First-principles data

Q: What does DFT-PBEsol give for Fe3 cluster adsorbed on the bare TiN(111) surface with Ti termination (lowest flat-lying form) (remark: the slab's magnetism may be an artefact)?
A: The shortest Fe-Fe internuclear distance in the cluster is 2.29 Å, the distance to the nearest surface Ti atom is 2.49 Å, the q_B(cluster) is -1.58 e, the net spin magnetisation of the cluster by Hirshfeld partitioning is 7.2 μB and the cluster/support interaction energy with the isolated cluster kept at its adsorbed geometry (positive for attraction) is 9.21 eV.

Q: What does r²SCAN+rVV10 give for a supported Fe_4 cluster on a single layer of MoS2 (lowest heaped or upright form)?
A: The shortest Fe-Fe internuclear distance in the cluster is 2.34 Å, the distance to the nearest surface S atom is 2.17 Å, the q_B(cluster) is 1.63 e, the net spin magnetisation of the cluster by Hirshfeld partitioning is 11.2 μB and the cluster/support interaction energy with the isolated cluster kept at its adsorbed geometry (positive for attraction) is 3.53 eV.